Calculated properties

| Compound | Symmetry | Case | Theory | Remark | CBM effective mass [m_e] |
|---|---|---|---|---|---|
| Si₂CN₄ | Aea2 | [010] axis strained uniaxially by -0.5% | WC | - | 0.94 |
| C₁₀H₁₀Br₂N₂ | P-1 | - | rVV10 | - | 2.24 |
| SrCuSF | P4/nmm | [001] axis strained uniaxially by -3.6% | r²SCAN | - | 0.36 |
| YScInN3 | Imm2 | -1.5% uniaxial strain along [001] | MS2 | - | 0.41 |
| KVN₂ | Fd-3m | - | LDA | - | 0.19 |
| AuRhO₂ | R-3m | under +1.8% shear between [1-100] and [0001] | r²SCAN | doubtful | 0.54 |
| ordered GaI₀.₅Br₀.₅ | C2/m | - | rev-vdW-DF2 | doubtful | 0.11 |
| Mg₃Zn₃S₂Se₄ | P3m1 | at p = 1 GPa | GGA-PBEsol | - | 0.15 |
| Zn₄AlGaO₇ | P6₃/mmc | - | r²SCAN | - | 0.25 |
| SrZrSbAsO₈ | Cm | - | r²SCAN | - | 0.64 |
| KYHfTiO₆ | F-43m | in the unit cell of KLaHfTiO₆ | LDA | - | 0.49 |
| C₁₄H₂₂CuN₄ | P-1 | at p = 0.5 GPa | optB88-vdW+U | doubtful | 4.86 |
| C₁₈H₁₆Cl₂N₄Pd | P-1 | at p = 2 GPa | r²SCAN | doubtful | 9.14 |
| ordered Mg₀.₇₅Zn₀.₂₅O | Cmmm | - | GGA-PBEsol | - | 0.30 |
| CdLa₂MnO₆ | R3 | R3 ordering, 57% unlike pairs | r2SCAN+rVV10 | - | 1.39 |
| pseudobrookite Sc₂TiO₅ | - | +2.4% (001) biaxial strain | GGA-PBEsol | doubtful: two programs disagree under PBEsol | 3.80 |
| CsOsF6 | R-3m | +1% uniaxial strain along [1-100] | AM05 | doubtful | 5.44 |
| Be₃Cd₃SeTe₅ | P3m1 | - | LDA | - | 0.12 |
| K₇Au₅Sb₄O₁₆ | P2 | - | r²SCAN | - | 0.56 |
| Ag₄SiGeS₆ | Cm | at p = 8 GPa | GGA-PBEsol | - | 0.41 |
| C10H15N3O8 | P1 | at 4 GPa | r2SCAN+D3(BJ) | doubtful | 5.02 |
| InGa₃Al₄N₈ | P3m1 | [0001] axis strained uniaxially by +2.25% | r²SCAN | - | 0.32 |
| Li₂MnSnS₄ | Pc | - | GGA-PBEsol | - | 0.95 |
| CaS₂C₂O₆F₆ | R-3 | +2.4% equibiaxial strain in (0001), other strain components zero | rev-vdW-DF2 | - | 0.87 |